DFT results

compound, case, functional, remark, impurity segregation energy with respect to a substitutional lattice site in bulk NiAl (negative if bound) [eV]
substitutional Ag at the Ni site of the Σ5 (310)[001] symmetric tilt grain boundary in CsCl-type NiAl, "substituting on the most compressed Ni site, one solute atom per 0.78 nm²", r²SCAN, not checked against measurements, 0.03